gas-phase dissociation Zn(CH2Ph)Cl⁻ → Zn(CH2Ph)⁻ + Cl by ωB97M-V//ωB97X-D3(BJ) (remark: not checked against measurements) → dissociation energy at 0 K 3.80 eV
Si0.5Ge0.5(100), with OH on each dimer's Si and H on its Ge, on alternate sides of the row, after replacing 0.8 OH per nm² by Cl, surface unit cell of 1.23 nm² by r²SCAN+rVV10 (remark: one random arrangement of the alloy) → average Bader charge on added Cl atoms coordinated to 1 Ge -0.61 e, mean Cl-Ge bond distance for added Cl coordinated to 1 Ge 2.244 Å
gaseous MgO, name: magnesium monoxide by binary-encounter-Bethe (BEB) theory on Hartree-Fock orbitals with an ωB97M-V threshold (remark: not checked against measurements; spin-contaminated) → Maxwellian EII rate coefficient at kT_e = 2 eV 5.9e-16 m³/s, Maxwellian EII rate coefficient at kT_e = 3 eV 2.9e-15 m³/s, Maxwellian EII rate coefficient at kT_e = 5 eV 1.2e-14 m³/s, Maxwellian EII rate coefficient at kT_e = 10 eV 4.4e-14 m³/s
low-cristobalite SiO2 (101) facet terminated by single silanols at 4.9/nm², O atom (in C4H10AlO4; bonded to C and Al; accepting an H bond from O) of the adsorbed product of the step O-AlMe(OiPr)* + O3 → O-Al(OiPr)(CH2-OOOH)* (earlier: AlMe2(OiPr) monomer binds at O-H and loses Me as CH4), surface coverage 0.61 nm⁻² by r²SCAN+rVV10 (remark: the product may have lower forms) → d(O–C) 1.43 Å, d(O–Al) 1.73 Å, hydrogen-bond distance to the H of the donor O–H group 1.60 Å, height above the topmost non-hydrogen atom of the adsorbate-free surface 1.3 Å